Within r²SCAN, a dilute P solute in W5Si3 (I4/mcm) (remark: it replaces Si; with a chemical potential of -0.47 eV for the replaced atom) is found to have a solution enthalpy referenced to the pure solute element of 0.00 eV.
A dilute Mo impurity in Hf₃Al₃C₅ (P6₃/mmc) was studied in r²SCAN (remark: it replaces Hf; with a chemical potential of -2.23 eV for the replaced atom), where its solution enthalpy referenced to the pure solute element equals 0.24 eV.
A dilute As solute in BaNi2Si (Pmmn) was studied in r²SCAN (remark: it replaces Si; with a chemical potential of -1.82 eV for the replaced atom), where its solution enthalpy referenced to the pure solute element equals -1.99 eV.
A dilute C dopant on a N site in NbN (Fm3̄m) was studied in r²SCAN (remark: with a chemical potential of -1.78 eV for the replaced atom), where its solution enthalpy referenced to the pure solute element equals -1.03 eV.
A dilute Cu impurity in Al was studied in r²SCAN (remark: it replaces Al), where its solution enthalpy referenced to the pure solute element equals -0.11 eV, its heat of solution ΔH_sol at the solubility limit equals 0.52 eV, its change in volume on solute incorporation equals -5.4 Å³ per solute atom and its strongest impurity–vacancy binding energy (vacancy on a neighbouring site) equals 0.02 eV.
A dilute Bi impurity in hexagonal Mn₃Ge was studied in r²SCAN (remark: it replaces Ge; with a chemical potential of -0.48 eV for the replaced atom), where its solution enthalpy referenced to the pure solute element equals 1.43 eV.
Within r²SCAN, a dilute As solute in Nb3Si2 (P4/mbm) (remark: it replaces Si; with a chemical potential of -0.3 eV for the replaced atom) is found to have a solution enthalpy referenced to the pure solute element of 0.34 eV.
A dilute Au impurity in Co₃B (Pnma) was studied in r²SCAN (remark: it replaces Co; with a chemical potential of 0.0 eV for the replaced atom), where its solution enthalpy referenced to the pure solute element equals 1.49 eV.
Within r²SCAN, a dilute B solute on Si's site in Ti2GeSi3 (Pmmn) (remark: with a chemical potential of -0.05 eV for the replaced atom) is found to have a solution enthalpy referenced to the pure solute element of 0.57 eV.
A dilute Si impurity in Y₄C₅ (Pbam) was studied in r²SCAN (remark: it replaces C; with a chemical potential of -0.58 eV for the replaced atom), where its solution enthalpy referenced to the pure solute element equals 0.07 eV.
Within r²SCAN, a dilute Mg impurity in Ce₃In (Pm3̄m) (remark: it replaces In; with a chemical potential of -1.36 eV for the replaced atom) is found to have a solution enthalpy referenced to the pure solute element of 0.25 eV.
Within r²SCAN, a dilute Si impurity in zeta-Mn₂N (Pbcn) (remark: it replaces Mn; with a chemical potential of -0.04 eV for the replaced atom) is found to have a solution enthalpy referenced to the pure solute element of 0.97 eV.
Within r²SCAN, a dilute V impurity in Pd (remark: it replaces Pd) is found to have a solution enthalpy referenced to the pure solute element of -1.56 eV, a heat of solution ΔH_sol at the solubility limit of 0.03 eV, a change in volume on solute incorporation of -2.7 Å³ per solute atom and a solute magnetic moment of -1.5 Bohr magnetons.
A dilute Cu impurity in oP10-CrB₄ was studied in r²SCAN (remark: it replaces Cr; with a chemical potential of -1.36 eV for the replaced atom), where its solution enthalpy referenced to the pure solute element equals 2.77 eV.
Within r²SCAN, a dilute Sn solute in Ir3Se8 (R-3) (remark: it replaces Se; with a chemical potential of -0.08 eV for the replaced atom) is found to have a solution enthalpy referenced to the pure solute element of -1.05 eV.
Within r2SCAN+rVV10, a dilute Si impurity in BaAs₃ (C2/m) (remark: it replaces As; with a chemical potential of -0.2 eV for the replaced atom) is found to have a solution enthalpy referenced to the pure solute element of 0.12 eV.
A dilute Fe impurity in Ti₃TaN₄ (Pm3̄m) was studied in r²SCAN (remark: it replaces Ta; with a chemical potential of -1.56 eV for the replaced atom), where its solution enthalpy referenced to the pure solute element equals 0.29 eV.
Within r²SCAN, a dilute Si impurity in B2 CoGa (remark: it replaces Ga; with a chemical potential of -0.38 eV for the replaced atom) is found to have a solution enthalpy referenced to the pure solute element of -0.91 eV.
A dilute W solute in HfTe5 (Cmcm) was studied in r2SCAN+rVV10 (remark: it replaces Hf; with a chemical potential of -3.02 eV for the replaced atom), where its solution enthalpy referenced to the pure solute element equals 0.90 eV.
Within r2SCAN+rVV10, a dilute Rh solute in black P (Cmce) (remark: it replaces P) is found to have a solution enthalpy referenced to the pure solute element of 0.08 eV, a heat of solution ΔH_sol at the solubility limit of 2.75 eV and a change in volume on solute incorporation of -6.3 Å³ per solute atom.
A dilute Ni impurity in Nb₃VS₆ (P6₃22) was studied in r²SCAN (remark: it replaces V; with a chemical potential of -2.85 eV for the replaced atom), where its solution enthalpy referenced to the pure solute element equals -0.77 eV.
A dilute Nb impurity in L12 Fe₃Ge was studied in r²SCAN (remark: it replaces Fe; with a chemical potential of -0.1 eV for the replaced atom), where its solution enthalpy referenced to the pure solute element equals -0.09 eV.
A dilute Mn impurity in Rh₂Al₅ (P6₃/mmc) was studied in r²SCAN (remark: it replaces Rh; with a chemical potential of -2.72 eV for the replaced atom), where its solution enthalpy referenced to the pure solute element equals -0.37 eV.
Within r²SCAN, a dilute Al impurity in ScB₉N (R3̄m) (remark: it replaces Sc; with a chemical potential of -3.3 eV for the replaced atom) is found to have a solution enthalpy referenced to the pure solute element of 0.36 eV.
Within r²SCAN, a dilute Si impurity in L12 Cu₃Au (Pm3̄m) (remark: it replaces Au; with a chemical potential of -0.17 eV for the replaced atom) is found to have a solution enthalpy referenced to the pure solute element of 0.11 eV.
Within r²SCAN, a dilute Si solute in Hf (P6/mmm) (remark: it replaces Hf) is found to have a solution enthalpy referenced to the pure solute element of -0.69 eV and a change in volume on solute incorporation of -7.3 Å³ per solute atom.
Within r²SCAN, a dilute Ru solute in eta-AuSn4 (Ccce) (remark: it replaces Au; with a chemical potential of -0.29 eV for the replaced atom) is found to have a solution enthalpy referenced to the pure solute element of -0.86 eV.
Within r²SCAN, a dilute Ga impurity in SrIn₄ (I4/mmm) (remark: it replaces In; with a chemical potential of -0.09 eV for the replaced atom) is found to have a solution enthalpy referenced to the pure solute element of -0.09 eV.
A dilute Sn impurity in Ti₃Te₄ (C2/m) was studied in r2SCAN+rVV10 (remark: it replaces Te; with a chemical potential of -1.14 eV for the replaced atom), where its solution enthalpy referenced to the pure solute element equals 0.53 eV.
A dilute Si impurity in monoclinic Ni₄B₃ was studied in r²SCAN (remark: it replaces B; with a chemical potential of -0.23 eV for the replaced atom), where its solution enthalpy referenced to the pure solute element equals -0.15 eV.
Within r²SCAN, a dilute Si impurity in orthorhombic CoSe₂ (Pnnm) (remark: it replaces Se; with a chemical potential of -0.32 eV for the replaced atom) is found to have a solution enthalpy referenced to the pure solute element of 0.11 eV.
Within r²SCAN, a dilute Nb solute in Sr3Ir4Ga4 (I-43m) (remark: it replaces Ga; with a chemical potential of -1.1 eV for the replaced atom) is found to have a solution enthalpy referenced to the pure solute element of 0.30 eV.